[r²SCAN] crystalline GaAlAs2 (P-4m2) with 3.4×10²⁰ cm⁻³ of Se impurities at 1.56% As-site occupancy, chemically ordered alloy, periodic neutral impurities, r2SCAN lattice of the undoped host (remark: not checked against measurements): spin-orbit correction to the Fermi energy measured from the conduction band minimum of the undoped host with rigid bands at the same electron density = -0.001 eV
[r²SCAN] crystalline GaAlAs2 (P-4m2) with 6.8×10²⁰ cm⁻³ of Zn impurities at 6.25% Ga-site occupancy, chemically ordered alloy, periodic neutral impurities, r2SCAN lattice of the undoped host (remark: not checked against measurements): SOC correction to E_V − E_F in a rigid-band model of the pristine host at equal hole density = 0.087 eV
[r²SCAN] Ge-substituted α-Ga2O3 (R-3c, 1.56% Ge on the Ga site, 6.5×10²⁰ cm⁻³), regularly spaced neutral dopants, constrained to the pristine r2SCAN cell (remark: not checked against measurements): spin-orbit correction to the Fermi energy measured from the conduction band minimum of the undoped host with rigid bands at the same electron density = 0.000 eV
[r²SCAN] AlSb (F-43m) with Mg on 3.12% of the Al sites (5.4×10²⁰ cm⁻³), periodic array of neutral dopants, at the undoped r2SCAN+rVV10 lattice (remark: not checked against measurements): SOC correction to E_V − E_F in a rigid-band model of the pristine host at equal hole density = 0.132 eV
[r²SCAN] titanium-doped Ga2O3 in the α (R-3c) phase (Ti on 3.12% of Ga sites, 1.3×10²¹ Ti atoms per cm³), periodic array of neutral dopants, at the undoped r2SCAN lattice, site symmetry 1 (remark: not checked against measurements; another form is close in energy, and other methods may prefer it; dopant states pin the Fermi level, so the carrier count is an estimate): spin-orbit correction to the Fermi energy measured from the conduction band minimum of the undoped host with rigid bands at the same electron density = 0.000 eV
[r²SCAN] ZnTe (space group F-43m) doped with 5.6×10²⁰ cm⁻³ As occupying 3.12% of the Te sublattice, periodic doping with neutral atoms, cell held at the pristine r2SCAN+rVV10 size and shape (remark: not checked against measurements): SOC correction to E_V − E_F in a rigid-band model of the pristine host at equal hole density = 0.132 eV